Calculated properties

According to PBEsol ΔSCF on r2SCAN+rVV10 geometries, a surface O atom (bonded to H and Si, and to Al of the adsorbate; 0.5 Å below the adsorbate-free surface's top heavy atom) beside the adsorbed product of the step O-H* + O-AlMeCl* → (O)2AlCl* + CH4 (earlier: AlMe2Cl monomer binds at O-H and loses Me as CH4) on amorphous SiO2 bearing 4.1 OH groups per square nanometer (θ = 0.69 nm⁻²) (remark: its lab check passed, but had no case like this; one small patch, and a learned potential made the glass; the surface is metastable, as it has a lower form; the product may have lower forms) has a binding energy E_b of the oxygen 1s level with respect to the vacuum level of the surface without adsorbates (calibrated to one measured line) of 540.28 eV and a ΔE_B(O 1s) relative to the substrate line of 2.12 eV. At the CCSD(T)//ωB97X-D3(BJ) level, the gas-phase dissociative electron attachment e⁻ + HfCpCl2 → HfCpCl⁻ + Cl (remark: not checked against measurements) shows a reaction threshold energy from thermochemistry at 0 K of 4.42 eV. According to HSE06, an O atom (bonded to 2 Ga at 1.79 to 2.01 Å and 1 Zn at 1.95 Å; 3.5 Å from the defect's centre; 1.5 Å into the amorphous In3GaZn2O8 from the interface) at an O vacancy (charge +2; 0.1 Å into the amorphous In3GaZn2O8 from the interface) in a stack of amorphous Al2O3 on amorphous In3GaZn2O8 (remark: one small model of the interface; includes a wider rearrangement of the stack; atoms move off their sites) has an IAO atomic charge of oxygen in the electronic ground state of -0.91 e. At the rev-vdW-DF2//r2SCAN+rVV10 level, the reaction Ru(tmm)(CO)3 → C7H5O3Ru* + H* (by C-H scission; Ru(tmm)(CO)3 = tricarbonyl(trimethylenemethane)ruthenium) at a full inhibitor layer of 3-hexyne (bound by hexyne → C6H9* + ½ H2; 3.3 per nm²), less one molecule per cell, on bare Mo(110) (1.54 nm² cell) (remark: not checked against measurements) shows a reaction energy to the adsorbed products, relative to the separated reactants of -1.22 eV.